* CHf₂N (P4/mmm): DFT-PBE (remark: doubtful: it includes the strain energy of another functional's geometry) E_form -1.55 eV/atom
* rock-salt FNa(001) (Fm3̄m), 11.6 Å thick: DFT-PBEsol theoretical band-gap energy 5.79 eV; vs expt.: bulk FNa (Fm-3m): band gap 11.5 eV (approximate)
* α-Ti (P6₃/mmc), Hf on a lattice site, sublattice concentration 1/36: DFT-r2SCAN unit-cell edge length a 2.944 Å, lattice constant c 4.649 Å, mean dopant-site bond length (CN = 12) 2.947 Å, volumetric strain based on volume per atom 0.840 %
* Ge₂SeSnTe₂ (P3m1), substitutional In impurity at the Ge site (next to 6 Te), sublattice concentration 1/8: DFT-PBE theoretical gap between the highest occupied and lowest unoccupied levels 0.000 eV
* ScZr2C3 (I4/mmm): DFT-PBE mean atomic volume 12.9 Å³/atom
* ordered ScGa₀.₅Al₀.₅O₃ (R3), substitutional Pb impurity at the Sc site (site 1 of 2), sublattice concentration 1/8: DFT-PBEsol total magnetic moment per cell 0.998 Bohr magnetons, largest on-site spin moment 0.240 Bohr magnetons
* BaCd2P2 (P-3m1), (11-20) surface, 8.9 Å film: DFT-PBEsol EA 3.15 eV
* γ-InSe: PBE+D4 mean atomic volume 29.4 Å³/atom